DFT results

Crystal & Case & Functional & Remark & Result \\
\hline
reaction Mo((CH3)3CN)2Cl2* + Al(CH3)2* → Mo((CH3)3CN)2Cl* + Al(CH3)2Cl* on Mo(110) & - & harmonic transition-state theory on optB88-vdW//rev-vdW-DF2 & the same calculation in rev-vdW-DF2 missed its lab check on barriers; a lower path, on which other bonds change too, may exist; the barrier may be far too high, as the path may not begin at the reactant's lowest pose; further bonds break past the saddle & log10 of the forward rate constant in site⁻¹ s⁻¹ at 200 °C and unit coverages 5.7; log10 of the forward rate constant in site⁻¹ s⁻¹ at 300 °C and unit coverages 6.9; log10 of the forward rate constant in site⁻¹ s⁻¹ at 400 °C and unit coverages 7.7; log10 of the backward rate constant in site⁻¹ s⁻¹ at 300 °C and unit coverages 10.1 \\
reaction Ru(PhEt)(chd)* → Ru(chd)* + PhEt* on Ru(10-11) & PhEt: ethylbenzene, chd: 1,3-cyclohexadiene & harmonic transition-state theory on optB88-vdW//rev-vdW-DF2 & the same calculation in rev-vdW-DF2 missed its lab check on barriers; the path may rise further; only an estimate, as no saddle converged & lg(k$_{fwd}$/s⁻¹) at 200 °C 5.4; lg(k$_{fwd}$/s⁻¹) at 300 °C 6.7; lg(k$_{fwd}$/s⁻¹) at 400 °C 7.7; log10 of the backward rate constant in site⁻¹ s⁻¹ at 300 °C and unit coverages -20.3; log10 of the probability of reaction per surface impingement from the gas at 300 °C 0.0 \\